Calculated properties

gaseous GeH3Br (name: bromogermane) was studied in ωB97M-V without VV10//ωB97X-D3(BJ) (remark: not checked against measurements), where its mean static electronic polarizability equals 8.11 Å³.
Within ωB97M-V without VV10//ωB97X-D3(BJ), gaseous SnCl4(NMe3) (name: tetrachloro(trimethylamine)tin) (remark: not checked against measurements) is found to have a mean static electronic polarizability of 20.8 Å³.
Within ωB97M-V without VV10//ωB97X-D3(BJ), gaseous AlMe2(vinyl) (name: dimethyl(vinyl)aluminium) (remark: not checked against measurements) is found to have a mean static electronic polarizability of 11.6 Å³.
Within ωB97M-V without VV10//ωB97X-D3(BJ), gaseous AlF3(OMe2) (name: (dimethyl ether)trifluoroaluminium) (remark: not checked against measurements) is found to have a mean static electronic polarizability of 7.68 Å³.
gaseous Ga(NCO)2 (name: bis(isocyanato)gallium) was studied in ωB97M-V without VV10//ωB97X-D3(BJ) (remark: not checked against measurements), where its mean static electronic polarizability equals 11.5 Å³.
gaseous Co(CO)2(NO)(OH2) (name: aquadicarbonyl(nitrosyl)cobalt) was studied in ωB97M-V without VV10//ωB97X-D3(BJ) (remark: not checked against measurements; spin-contaminated), where its mean static electronic polarizability equals 12.7 Å³.
Within ωB97M-V without VV10//ωB97X-D3(BJ), gaseous WSF3 (name: trifluorosulfidotungsten) (remark: not checked against measurements) is found to have a mean static electronic polarizability of 9.04 Å³.
gaseous IrO2F2 (name: difluorodioxoiridium) was studied in ωB97M-V without VV10//ωB97X-D3(BJ) (remark: not checked against measurements), where its mean static electronic polarizability equals 6.76 Å³.
Within ωB97M-V without VV10//ωB97X-D3(BJ), gaseous SnH3Br (name: bromotrihydridotin) (remark: not checked against measurements) is found to have a mean static electronic polarizability of 9.37 Å³.
gaseous CH2SiMe3 (name: trimethylsilylmethyl radical) was studied in ωB97M-V without VV10//ωB97X-D3(BJ) (remark: not checked against measurements), where its mean static electronic polarizability equals 11.6 Å³.
Within ωB97M-V without VV10//ωB97X-D3(BJ), gaseous Te(SiMe3)F (name: fluoro(trimethylsilyl)tellurium) (remark: not checked against measurements) is found to have a mean static electronic polarizability of 15.7 Å³.
gaseous WF6(PMe3) (name: hexafluoro(trimethylphosphine)tungsten) was studied in ωB97M-V without VV10//ωB97X-D3(BJ) (remark: not checked against measurements), where its mean static electronic polarizability equals 16.6 Å³.
gaseous Fe(CO)(NO)2 (name: carbonyldinitrosyliron) was studied in ωB97M-V without VV10//ωB97X-D3(BJ) (remark: not checked against measurements; spin-contaminated), where its mean static electronic polarizability equals 12.4 Å³.
gaseous TaPhF4 (name: tetrafluoro(phenyl)tantalum) was studied in ωB97M-V without VV10//ωB97X-D3(BJ) (remark: not checked against measurements), where its mean static electronic polarizability equals 16.7 Å³.
gaseous SnBr2 (name: tin dibromide) was studied in ωB97M-V without VV10//ωB97X-D3(BJ) (remark: not checked against measurements), where its mean static electronic polarizability equals 13.0 Å³.
Within ωB97M-V without VV10//ωB97X-D3(BJ), gaseous Ru(allyl)(cod) (name: (allyl)(1,5-cyclooctadiene)ruthenium) (remark: not checked against measurements) is found to have a mean static electronic polarizability of 24.2 Å³.
Within ωB97M-V without VV10//ωB97X-D3(BJ), gaseous AsEt (name: ethylarsenic) (remark: not checked against measurements) is found to have a mean static electronic polarizability of 8.78 Å³.
gaseous TeCl(OEt) (name: chloro(ethoxo)tellurium) was studied in ωB97M-V without VV10//ωB97X-D3(BJ) (remark: not checked against measurements), where its mean static electronic polarizability equals 12.6 Å³.
gaseous Ru(CNMe) (name: (methyl isocyanide)ruthenium) was studied in ωB97M-V without VV10//ωB97X-D3(BJ) (remark: not checked against measurements), where its mean static electronic polarizability equals 12.7 Å³.
gaseous AsOI2 (name: diiodooxoarsenic) was studied in ωB97M-V without VV10//ωB97X-D3(BJ) (remark: not checked against measurements), where its mean static electronic polarizability equals 17.0 Å³.
gaseous TeMeCl (name: chloro(methyl)tellurium) was studied in ωB97M-V without VV10//ωB97X-D3(BJ) (remark: not checked against measurements), where its mean static electronic polarizability equals 10.2 Å³.
gaseous CoF2(OH) (name: difluoro(hydroxo)cobalt) was studied in ωB97M-V without VV10//ωB97X-D3(BJ) (remark: not checked against measurements), where its mean static electronic polarizability equals 5.40 Å³.
gaseous AlMe(OH)2 (name: dihydroxo(methyl)aluminium) was studied in ωB97M-V without VV10//ωB97X-D3(BJ) (remark: not checked against measurements), where its mean static electronic polarizability equals 6.76 Å³.
Within ωB97M-V without VV10//ωB97X-D3(BJ), gaseous RhCp(SMe2) (name: (cyclopentadienyl)(dimethyl sulfide)rhodium) (remark: not checked against measurements; a ground state's spin is unsure) is found to have a mean static electronic polarizability of 21.0 Å³.
Within ωB97M-V without VV10//ωB97X-D3(BJ), gaseous SrBr2 (name: strontium dibromide) (remark: not checked against measurements) is found to have a mean static electronic polarizability of 11.7 Å³.
gaseous WO2Me2 (name: dimethyldioxotungsten) was studied in ωB97M-V without VV10//ωB97X-D3(BJ) (remark: not checked against measurements), where its mean static electronic polarizability equals 10.5 Å³.
Within ωB97M-V without VV10//ωB97X-D3(BJ), gaseous MoCp2(OMe) (name: bis(cyclopentadienyl)(methoxo)molybdenum) (remark: not checked against measurements) is found to have a mean static electronic polarizability of 23.2 Å³.
gaseous MoO2Cl2(NMe3) (name: dichlorodioxo(trimethylamine)molybdenum) was studied in ωB97M-V without VV10//ωB97X-D3(BJ) (remark: not checked against measurements), where its mean static electronic polarizability equals 18.1 Å³.
Within ωB97M-V without VV10//ωB97X-D3(BJ), gaseous GeF(OH)2 (name: fluorodihydroxogermanium) (remark: not checked against measurements) is found to have a mean static electronic polarizability of 6.05 Å³.
Within ωB97M-V without VV10//ωB97X-D3(BJ), gaseous GeCl3(NCO) (name: trichloro(isocyanato)germane) (remark: not checked against measurements) is found to have a mean static electronic polarizability of 13.3 Å³.
gaseous GeFCl3 (name: trichlorofluorogermane) was studied in ωB97M-V without VV10//ωB97X-D3(BJ) (remark: not checked against measurements), where its mean static electronic polarizability equals 10.3 Å³.
gaseous MnO2F (name: fluorodioxomanganese) was studied in ωB97M-V without VV10//ωB97X-D3(BJ) (remark: not checked against measurements; a ground state's spin is unsure), where its mean static electronic polarizability equals 5.60 Å³.